* cubic ZnS, Zn-site Al (AlZn): HSE06 + a hydrogenic model with r2SCAN's band mass (remark: the host's gap may be too narrow; this method missed its lab check) (+1/0) charge transition level above the VBM 3.34 eV, (+1/0) charge transition level below the CBM 0.04 eV [measured: ZnS (zinc blende, F-43m): defect level below the conduction band = 0.18 eV (single crystal, for Al, donor, heavily doped, carrier density vs temperature)]
* InGaZnO$_4$ (P2/m), vacancy–Hf defect pair (VGa–HfIn), cation-ordered structure, In site coordinated by 6 O, average distance 2.19 Å, total magnetic moment 1 μB for q = +1 and 2 μB for q = 0, metastable configuration for q = +1: HISS (remark: may be a broken-symmetry spin state; one charge is never the lowest (negative U); this method missed its lab check) (+1/0) charge transition level above the VBM 0.92 eV, (+1/0) charge transition level below the CBM 3.12 eV
* beta-Si$_3$N$_4$ (P6$_3$/m), Hf–C defect pair (HfSi–CSi), N↑ − N↓ equivalent to 0 μB at q = -2 and 1 μB at q = -3: HISS (remark: it has rearranged away from the named sites; this method missed its lab check) (-2/-3) charge transition level above the VBM 5.21 eV, (-2/-3) charge transition level below the CBM 1.41 eV
* GaN, P–Ca defect pair (PN–CaGa), net spin moment: 0 μB for charge +1, 1 μB for charge 0, metastable defect configuration for charge +1: DD-r2SCAN (remark: it has rearranged away from the named sites) (+1/0) charge transition level above the VBM 0.80 eV, (+1/0) charge transition level below the CBM 2.89 eV
* monoclinic HfO$_2$ (P2$_1$/c), F–Nb defect pair (F$_\text{i}$–Nb$_\text{Hf}$), lowest-energy configuration for each charge state: r²SCAN (remark: not checked against measurements) (0/-1) charge transition level above the VBM 3.30 eV, pressure coefficient of the energy separation from the VBM up to the (0/-1) level 16 meV/GPa, pressure coefficient of E$_C$ − ε(0/-1) -11 meV/GPa
* 4H-SiC (P63mc), P on C's site next to P on Si's site, on the hexagonal site of C and the quasi-cubic site of Si, net spin 0 μB at charge +2 and 1 μB at charge +1: HSE06 (remark: one charge is never the lowest (negative U); the pair isn't bound at some charges) (+2/+1) charge transition level above the VBM 2.49 eV, (+2/+1) charge transition level below the CBM 0.66 eV
* Al$_2$SbAs (P$\bar{4}$m2), As-site S (SAs), alloy with an ordered atomic arrangement: r2SCAN+rVV10 with HSE06 band edges + a hydrogenic model with r2SCAN's band mass (remark: spin-orbit coupling matters here, and is left out; this method missed its lab check) (+1/0) charge transition level above the VBM 1.31 eV, (+1/0) charge transition level below the CBM 0.02 eV
* Ge, Sb–P defect pair (SbGe–PGe), N↑ − N↓ equivalent to 1 μB at q = +1 and 0 μB at q = 0: DD-r2SCAN (remark: one charge is never the lowest (negative U); it has rearranged away from the named sites; the pair isn't bound at some charges) (+1/0) charge transition level above the VBM 0.32 eV, (+1/0) charge transition level below the CBM 0.38 eV